Formula & Space group & Theory & Theoretical band gap [eV] \\
\hline
La$_8$N$_7$F$_{11}$ & C2/m & r2SCANh & 3.20 \\